Computed values

compound & symmetry & theory & result \\
\hline
Ca3Pd6Sn2 & Im-3m, no. 229 & DFT (r2SCAN) & nearest neighbours (Pd–Sn) 2.67 Å; nearest neighbours (Ca–Pd) 3.01 Å \\
Cr4IrMo & F-43m, no. 216 & DFT (r2SCAN) & nearest neighbours (Cr–Cr) 2.34 Å; nearest neighbours (Mo–Cr) 2.77 Å; nearest neighbours (Cr–Ir) 2.78 Å \\
CCo3Y & Pm-3m, no. 221 & DFT (r2SCAN) & nearest neighbours (Co–C) 1.98 Å; nearest neighbours (Y–Co) 2.80 Å \\
Ca5P2 & C2/c, no. 15 & r²SCAN+rVV10 & nearest neighbours (Ca–P) 2.89 Å \\